Calculated properties

## tetragonal (P42/nmc) ZrO2 with Se on 1.56% of the anion sites, stress-free, Zr32O63Se cell
DFT (PBEsol) results
remark: the same calculation in r2SCAN+rVV10 missed its lab check; the tetragonal cell is distorted, and is tetragonal only on average; the cell is held, and may deform if free; linear only in small fields; functionals disagree widely
mean static permittivity (at fixed strain): 61.9
lowest principal static permittivity (at fixed strain): 20.7
middle principal static permittivity (at fixed strain): 65.3
highest principal static permittivity (at fixed strain): 99.6

## rutile TiO2 supercell (8 formula units) containing 1 oxygen vacancy and 2 Y substituting for Ti, lowest arrangement found, (101) film clamped to the lattice of MoO2, space group P1, the ideal rutile cell's axes, single domain at 0 K and fixed strain
DFT-LDA results
remark: the same calculation in r2SCAN+rVV10 missed its lab check; undoped rutile TiO2 comes out much too soft
mean static permittivity: 31.8
static permittivity normal to the film: 36.0
static permittivity along a: 27.8
static permittivity along b: 28.9
static permittivity along c: 38.6

## ZrO2:Al (Pca2₁, 6.25% cation-site substitution, 1.56% of O sites vacant for charge balance), (001) film at -3% biaxial strain, one quasi-random Zr30Al2O63 cell
DFT-LDA results
remark: not checked against measurements
mean static permittivity (at fixed strain): 25.1
static permittivity normal to the film (at fixed strain): 31.3
mean optical permittivity: 5.40
static permittivity along the long axis a (at fixed strain): 19.8
static permittivity along b (at fixed strain): 24.2
static permittivity along the polar axis c (at fixed strain): 31.3

## 8-formula-unit anatase TiO2 cell containing 1 substitutional Dy_Ti and 1 interstitial H_i, lowest arrangement found, stress-free, space group P1, the ideal anatase cell's axes a ≤ b, single domain at 0 K and fixed strain
DFT (PBEsol) results
remark: the same calculation in r2SCAN+rVV10 missed its lab check; functionals disagree over twofold along one direction; the cell is polar, so this may be a frozen ferroelectric's response
mean static permittivity: 55.5
static permittivity along a: 43.4
static permittivity along b: 97.5
static permittivity along c: 25.4

## tetragonal (P42/nmc) Hf0.5Zr0.5O2 with N on 1.56% of the anion sites and F on 1.56% of the anion sites, stress-free, one quasi-random Hf16Zr16O62NF cell
HSE06 hybrid DFT results
remark: the same calculation in r2SCAN+rVV10 missed its lab check; the tetragonal cell is distorted, and is tetragonal only on average; functionals disagree widely
mean static permittivity (at fixed strain): 26.6
lowest principal static permittivity (at fixed strain): 18.8
middle principal static permittivity (at fixed strain): 26.2
highest principal static permittivity (at fixed strain): 34.9

## monoclinic (P21/c) ZrO2 with S on 6.25% of the anion sites, stress-free, Zr32O60S4 cell
DFT (PBEsol) results
mean static permittivity (at fixed strain): 23.3
lowest principal static permittivity (at fixed strain): 19.2
middle principal static permittivity (at fixed strain): 24.1
highest principal static permittivity (at fixed strain): 26.6

## P21/c Hf0.5Zr0.5O2 with 6.25% of the cations replaced by Sc, charge-balanced by O vacancies at 1.56% site concentration, stress-free, one quasi-random Hf15Zr15Sc2O63 cell
r2SCAN meta-GGA results
mean static permittivity (at fixed strain): 18.6
lowest principal static permittivity (at fixed strain): 15.7
middle principal static permittivity (at fixed strain): 19.3
highest principal static permittivity (at fixed strain): 20.7

## P21/c-ZrO2, clamped to the polar phase's (001) plane at +3% biaxial strain, in its own lowest orientation
r2SCAN meta-GGA results
remark: not checked against measurements
mean static permittivity (at fixed strain): 20.5
static permittivity normal to the film (at fixed strain, with its long axis in the film's plane and its twofold axis in the film's plane): 22.6
mean optical permittivity: 4.84
lowest principal static permittivity (at fixed strain): 17.3
middle principal static permittivity (at fixed strain): 21.5
highest principal static permittivity (at fixed strain): 22.7

## P42/nmc-phase Hf0.5Zr0.5O2 whose cation sites are 6.25% Ga and whose O sites are 1.56% vacant, the vacancies compensating the dopant, stress-free, one quasi-random Hf15Zr15Ga2O63 cell
HSE06 hybrid DFT results
remark: the same calculation in r2SCAN+rVV10 missed its lab check; the tetragonal cell is distorted, and is tetragonal only on average; linear only in small fields
mean static permittivity (at fixed strain): 42.9
lowest principal static permittivity (at fixed strain): 19.3
middle principal static permittivity (at fixed strain): 45.9
highest principal static permittivity (at fixed strain): 63.5

## anatase TiO2 supercell of 8 formula units with 1 Al and 1 V substituting for Ti, lowest arrangement found, stress-free, space group P2, the ideal anatase cell's axes a ≤ b, single domain at 0 K and fixed strain
r2SCAN+rVV10 with PBEsol's Born charges and ε∞ results
remark: this method missed its lab check; functionals disagree on whether it's polar; the cell is polar, so this may be a frozen ferroelectric's response
mean static permittivity: 55.6
static permittivity along a: 66.1
static permittivity along b: 66.1
static permittivity along c: 34.7

## P42/nmc-phase HfO2 whose cation sites are 6.25% Sc and whose O sites are 1.56% vacant, the vacancies compensating the dopant, clamped to the polar phase's (111) plane at -3% biaxial strain, in its own lowest orientation, one quasi-random Hf30Sc2O63 cell
DFT-LDA results
remark: the same calculation in r2SCAN+rVV10 missed its lab check; the tetragonal cell is distorted, and is tetragonal only on average
mean static permittivity (at fixed strain): 20.7
static permittivity normal to the film (at fixed strain, with its fourfold axis at about 55° to the film's normal): 18.7
lowest principal static permittivity (at fixed strain): 16.4
middle principal static permittivity (at fixed strain): 21.4
highest principal static permittivity (at fixed strain): 24.3

## P42/nmc tetragonal HfO2 containing 3.12% lutetium and 3.12% niobium on the metal sites, stress-free, one quasi-random Hf30LuNbO64 cell
DFT (PBEsol) results
remark: the same calculation in r2SCAN+rVV10 missed its lab check
mean static permittivity (at fixed strain): 79.9
lowest principal static permittivity (at fixed strain): 18.8
middle principal static permittivity (at fixed strain): 105.4
highest principal static permittivity (at fixed strain): 115.5

## rock-salt MgO with 2 Be for Mg in 16 formula units, one quasi-random cell, (111) film at 0% biaxial strain, space group Cm, pseudocubic axes a ≤ b ≤ c, single domain at 0 K and fixed strain
DFT (PBEsol) results
remark: the same calculation in r2SCAN+rVV10 missed its lab check; r2SCAN+rVV10 misses the rise in permittivity seen in real (Be,Mg)O films
mean static permittivity: 10.3
static permittivity normal to the film: 10.1
static permittivity along a: 10.1
static permittivity along b: 10.1
static permittivity along c: 10.9

## P42/nmc-phase Hf0.5Zr0.5O2 whose cation sites are 6.25% Gd and whose O sites are 1.56% vacant, the vacancies compensating the dopant, clamped to the polar phase's (111) plane at +3% biaxial strain, in its own lowest orientation, one quasi-random Hf15Zr15Gd2O63 cell
DFT-LDA results
remark: the same calculation in r2SCAN+rVV10 missed its lab check; the tetragonal cell is distorted, and is tetragonal only on average
mean static permittivity (at fixed strain): 29.7
static permittivity normal to the film (at fixed strain, with its fourfold axis at about 55° to the film's normal): 23.4
lowest principal static permittivity (at fixed strain): 22.2
middle principal static permittivity (at fixed strain): 27.8
highest principal static permittivity (at fixed strain): 39.1

## Sn-alloyed SrTiO3 perovskite with 6 Sn on the Ti sublattice per 8 formula units, one quasi-random cell, stress-free, space group P21, pseudocubic axes a ≤ b ≤ c, single domain at 0 K and fixed strain
DFT-LDA results
remark: the same calculation in r2SCAN+rVV10 missed its lab check; omits the quantum motion that keeps real SrTiO3 non-polar
mean static permittivity: 23.5
static permittivity along a: 23.3
static permittivity along b: 25.4
static permittivity along c: 21.7

## tetragonal (P42/nmc) HfO2 with Y on 12.5% of the cation sites and compensating vacancies on 3.12% of the O sites, with the dopants clustered on neighbouring sites, stress-free, Hf28Y4O62 cell
r2SCAN meta-GGA results
remark: the same calculation in r2SCAN+rVV10 missed its lab check; the tetragonal cell is distorted, and is tetragonal only on average; the cell is held, and may deform if free; linear only in small fields; functionals disagree widely
mean static permittivity (at fixed strain): 32.2
lowest principal static permittivity (at fixed strain): 20.0
middle principal static permittivity (at fixed strain): 33.5
highest principal static permittivity (at fixed strain): 43.2